a-InGaZnO4 (cooling rate 3 K/ps), Ga atom (bonded to 4 O; 3.41 Å from the defect) at interstitial H (charge -1; as a hydroxyl; nearest metals Ga at 2.4 Å, In at 2.4 Å, Zn at 2.4 Å, In at 2.7 Å and Ga at 3.4 Å) | LAK on r2SCAN geometries (remark: such values missed their lab check; a learned potential made the glass; metals trap two of the electrons, and in HSE06 such forms are almost never as stable as charge +1; includes a lasting rearrangement of the glass) | gallium-71 quadrupolar coupling C_Q 13.2 MHz
Ga2O3 (amorphous), Ga atom (neighbours O at 1.79, 1.85, 1.94 and 2.07 Å; nearest metal Ga at 3.01 Å; 2.43 Å from the defect) at an O vacancy (charge +2; the missing O was bonded to 3 Ga; nearest metals Ga at 2.4 Å, Ga at 2.5 Å, Ga at 2.6 Å, Ga at 3.5 Å and Ga at 3.5 Å) | r2SCAN meta-GGA (remark: such values missed their lab check; a learned potential made the glass; includes a lasting rearrangement of the glass) | gallium-71 quadrupolar coupling C_Q 53.5 MHz | quadrupolar asymmetry parameter η_Q 0.61